Calculated properties

clean (001) surface of C54-TiSi2, reaction Mo(NMe2)4 → Mo(NMe2)3* + NMe2* (Mo(NMe2)4 = tetrakis(dimethylamido)molybdenum), simulation cell cross-section 1.57 nm² by optB88-vdW//r2SCAN+rVV10 (remark: r2SCAN+rVV10 missed its lab check on barriers; its electronic state is in doubt; other bonds change too; the slab has a lower form) → transition-state energy relative to the adsorbed state 0.81 eV, TS energy relative to separated reactants -3.44 eV
Si• with Ge, O and Si back bonds near the interface of HfO2/SiO2 on Si0.75Ge0.25(001) coherently strained to Si, 0.6 Å into the Si0.75Ge0.25 from interface 1, the upper (001) face of Si0.75Ge0.25 against SiO2, total charge 0, reaction: Si• + HF → Si-F + H by r2SCAN+rVV10 (remark: one path at one site in one model; the released atom ends up bonded, not free; not checked against measurements) → transition-state energy relative to the isolated neutral dangling bond and gas-phase HF 0.57 eV, energy change from the isolated neutral dangling bond and gaseous HF to the final state -1.25 eV, reaction energy from isolated reactants to isolated products -0.21 eV
Sn-substituted rutile TiO2 (2 Sn_Ti per 8-f.u. cell), one quasi-random cell, stress-free, space group P1, the ideal rutile cell's axes a ≤ b, single domain at 0 K and fixed strain by r2SCAN+rVV10 with PBEsol's Born charges and ε∞ (remark: this method missed its lab check; functionals disagree on how polar it is; seems to include a switch that may be irreversible; the cell is polar, so this may be a frozen ferroelectric's response; undoped rutile TiO2 comes out much too soft) → ΔD/(ε0 ΔE) along b between E = ±1 MV/cm 223, induced polarization ΔPb at 1 MV/cm (E ∥ b, polarity with the weaker response) 9.10 μC/cm2, stored energy density ∫E dP from 0 to 1 MV/cm along b, on the stiffer side of the P–E curve 3.94 J/cm³, ΔPb from 0 to 1 MV/cm (E ∥ b, softer sense) 30.15 μC/cm2, Wst (1 MV/cm, E ∥ b, softer sense) 3.92 J/cm³
bare tungsten(110), reaction C2H5O* + H2O → EtOH + OH* at a full inhibitor layer of ethanol (bound by EtOH → C2H5O* + ½ H2; 6.7 per nm²), simulation cell cross-section 1.48 nm² by rev-vdW-DF2//r2SCAN+rVV10 (remark: r2SCAN+rVV10 missed its lab check on layers' densities and losses) → TS energy relative to separated reactants -0.34 eV, energy of the separated products relative to the separated reactants -0.47 eV
clean (100) surface of TiN, reaction Ru(EtCp)2 → C14H17Ru* + H* (by C-H scission, on the surface's metal atoms; Ru(EtCp)2 = bis(ethylcyclopentadienyl)ruthenium) at a full inhibitor layer of thiophene (bound by thiophene → C4H3S* + ½ H2; 3.9 per nm²), less one molecule per cell,, simulation cell cross-section 1.78 nm² by rev-vdW-DF2//r2SCAN+rVV10 (remark: not checked against measurements; from a constrained structure, not a true saddle) → TS energy relative to separated reactants 0.27 eV, transition-state energy relative to the adsorbed state 1.27 eV, ΔE‡ shift of the TS level by the inhibitor (inhibited − uninhibited, best site on each) -0.21 eV
Pca2_1 Hf0.5Zr0.5O2 (011) slab in vacuum (8 cation layers), spontaneous polarization along c, Hf/Zr/Hf/Zr plane sequence, top and bottom surfaces each with 1 H2O added per 37 Å² by r2SCAN on r2SCAN+rVV10 geometries (remark: not checked against measurements; it may have no barrier to the lower form; sensitive to the arrangement of H; only metastable) → vacuum level difference between the polar faces (positive minus negative) -2.01 eV
bare Si(100) in the p(2×2) buckled-dimer reconstruction, N atom (bonded to 2 C and Ta, and to Si of the surface; N-C 1.49 to 1.50 Å, N-Ta 2.18 Å, N-surface Si 2.00 Å) of intact adsorbed Ta(NMe2)5, at a coverage of 0.85/nm² by PBEsol ΔSCF on r2SCAN+rVV10 geometries (remark: not checked against measurements; partly dissociated, with a bond stretched by over 18%; at best metastable, as a reacted form is lower) → core-level N 1s binding-energy shift (relative to N bonded to 2 C and Ta in gaseous Ta(NMe2)5, 1.45, 1.45 and 1.98 Å from its heavy neighbours) 1.99 eV
Ge-I, In_Ge, defect charge of -1 by DFT (PBEsol) → In–Ge distance to the 4 nearest Ge neighbors 2.55 Å
production of NCO⁻ plus Sn(NCO)3 by dissociative attachment of a free electron to vapor-phase Sn(NCO)4 by ωB97M-V//ωB97X-D3(BJ) (remark: not checked against measurements) → thermochemical threshold at 0 K 0.08 eV
amorphous In-Ga-Zn oxide (In:Ga:Zn = 3:1:1), Ga atom (with a share of the trapped electrons; neighbours O at 1.87, 1.90 and 1.91 Å; nearest metal In at 2.73 Å; 1.7 Å from the defect) at an O vacancy (charge 0; the missing O was bonded to 2 In, 1 Ga and 1 Zn; nearest metals In at 1.4 Å, Ga at 1.7 Å, Zn at 2.5 Å, In at 2.5 Å and In at 3.7 Å) by HSE06 on r2SCAN geometries (remark: such values missed their lab check; a learned potential made the glass) → ⁷¹Ga quadrupolar coupling constant C_Q 12.0 MHz, quadrupolar asymmetry parameter ηQ 0.63
chlorinated α-Al2O3(0001), with 5.1 terminal Cl and 5.1 bridging OH per nm², surface O atom (bonded to H and 3 Al; 2.6 Å below the surface's top heavy atom; one of 7 alike) by HSE06 ΔSCF on r2SCAN+rVV10 geometries (remark: its lab check passed, but had no case like this) → O 1s CEBE (vs. vacuum, calibrated to one measured line) 540.55 eV, ΔBE(O 1s) vs. the substrate peak 2.47 eV
the gas-phase reaction NbCl4(OH) → NbCl4 + OH by a collision-limit estimate on ωB97M-V//PBE0-D3(BJ) (remark: not checked against measurements) → log10(k∞,max/s⁻¹) at 200 °C -18.8, log10(k∞,max/s⁻¹) at 300 °C -12.4, log10(k∞,max/s⁻¹) at 400 °C -8.0
aqueous cleavage of the Si-O bond of SiH-O at a corner of the cage Si4O6, whose other corners bear H (a cluster model of hydrogen silsesquioxane) by acid hydrolysis with H3O⁺, 3 added explicit waters, c(etchant) = 1 mol/L, along the associative path by r2SCAN-D4/SMD//B3LYP-D4 (remark: this method missed its lab check; the change with temperature is unreliable; probably too high, as the hydronium must stay beside the bond) → base-10 logarithm of the per-bond Eyring rate in s⁻¹ at 80 °C and an etchant concentration of 1 mol L⁻¹ 2.1, base-10 logarithm of the per-bond Eyring rate in s⁻¹ at 160 °C and an etchant concentration of 1 mol L⁻¹ 2.2
the reaction CH3NC(CH3)NCH* + O* → CH3NC(CH3)NC* + OH* on Ru(0001) by optB88-vdW//rev-vdW-DF2 (remark: the same calculation in rev-vdW-DF2 missed its lab check) → energy barrier measured from the isolated adsorbed reactants 1.81 eV
substitutional N at the O site in low-density amorphous InGaZnO4 (ρ = 4.75 g/cm³), at an O position whose bonds measured 1.83 and 1.85 Å to Ga and 1.90 Å to Zn before the defect was introduced by r2SCAN meta-GGA (remark: a learned potential made the glass; not checked against measurements, and a related check on crystals missed; a single hole may be bound too weakly; one site in one model; in a larger cell the conduction band may take its electrons) → (-/0) charge transition level below the CBM 0.07 eV, (-/0) charge transition level above the VBM 1.43 eV
an O vacancy near the interface of SiO2 on the polar faces of GaN, 3.6 Å into the amorphous SiO2 from interface 1, the Ga face, (0001), of GaN against SiO2, at a site bonded to 2 Si by HSE06 hybrid DFT (remark: one site in one model; a nearby site is lower; a lower state of another sort isn't counted; not converged with the cell's size; this method missed its lab check; includes rebonding) → configuration coordinate displacement ΔQ for the +2/0 transition 20.4 amu^½ Å
PF3 on Si-terminated NiSi2(111) by optB88-vdW//rev-vdW-DF2 (remark: the same calculation in rev-vdW-DF2 missed its lab check) → ΔE_ads (negative for stable adsorption) -0.36 eV, ΔE_form with HF, PH3 and H2 gases as the energy reference -1.90 eV
hydrogenated amorphous silicon carbon nitride (SiCN:H) with 39 at.% H (model composition Si36N22C28H54), one N2 molecule by r2SCAN on r2SCAN+rVV10 geometries (remark: not checked against measurements; the glass is a bond-switching model) → energy of solution at the energetically preferred site (w.r.t. the free gas, negative means bound, median of 5 model cells) -0.04 eV
Ti5Si3 (P63/mcm), Al diffusing by the vacancy mechanism, on the Ti sublattice, in a pair with one Ti vacancy by r2SCAN meta-GGA → local magnetic moment on Al in the transition state 0.01 μB, saddle-point relaxation volume 0.4 Å^3, d_min(Al-Ti) at the TS 2.56 Å, d_min(Al-Si) at the TS 2.63 Å
beta-Si3N4, Mn_Si, spin magnetic moments of 2 and 3 μB in charge states +1 and 0, respectively by HSE06 hybrid DFT → (0/+) charge transition level above the VBM 0.62 eV, (0/+) charge transition level below the CBM 5.14 eV
gaseous n-C4F9, name: nonafluorobutyl radical by r2SCAN-D4//ωB97X-D3(BJ) → adiabatic ionisation energy 8.95 eV
aqueous conversion of [Cu(CH3S)(H2O)2] (trigonal planar, singlet, ligand bound by 1 thiol S) to [Cu(CH3S)(H2O)] (linear, singlet, ligand bound by 1 thiol S), balanced by liquid water; ligand, in any protonation state: methanethiolate by ωB97M-V/SMD//B3LYP-D4 with 12 explicit outer waters and a learned potential's vibrations (remark: not checked against measurements; unsure by about 10 kJ/mol) → change in standard Gibbs free energy at 25 °C 6.0 kJ mol⁻¹
a free-standing (010) film of 4 cation layers cut from brookite (Pbca) TiO2, indexed on a 9.2 × 5.4 × 5.1 Å cell, bare by r2SCAN+rVV10 (remark: not checked against measurements) → interlayer spacing between cation layers 1 and 2 (numbered from the surface, averaged over both faces) 2.691 Å, interlayer spacing between cation layers 2 and 3 (numbered from the surface, averaged over both faces) 2.724 Å
amorphous phase of In-Ga-Zn-O with 5:1:3 cation stoichiometry, H atom (neighbours In at 1.82 Å (which has 5 O), Zn at 1.99 Å (4 O); nearest O at 2.64 and 2.67 Å) at an O vacancy holding two H (charge 0; as two H on metals; the missing O was bonded to 2 In and 1 Zn; nearest metals In at 2.1 Å, In at 2.1 Å, Zn at 2.2 Å, In at 3.2 Å and Zn at 3.2 Å) by r2SCAN meta-GGA (remark: such values missed their lab check, which had only other elements; a learned potential made the glass) → ²H quadrupole coupling constant C_Q 0.052 MHz, quadrupolar asymmetry parameter ηQ 0.19